{"formula": "O at the coincidence interface of Cu(111) with β-Si3N4(0001)", "case": "substituting for Cu 0.7 Å from the interface plane, one solute atom per 0.50 nm², matched at 9:1 surface cells, rotated by 0°, Si3N4 strained by -0.3% and -0.3%", "xc": "r2SCAN", "remark": "not checked against measurements; an idealized interface, with no sites tried inside the Si3N4; the solute relaxes over 1 Å off that site", "ΔE_seg from a bulk Cu interstitial site (negative = attractive) [eV]": -2.61}
{"formula": "C at the coincidence interface of Cu(111) with W(110)", "case": "one solute atom per 1.11 nm², matched at 10:8 surface cells, rotated by 5.3°, W strained by -0.3% and -2.3%", "xc": "r2SCAN", "remark": "not checked against measurements; an idealized interface, with no sites tried inside the W", "solute trapping energy at the most stable trap site relative to an interstitial site in bulk Cu, negative if trapped [eV]": -1.92}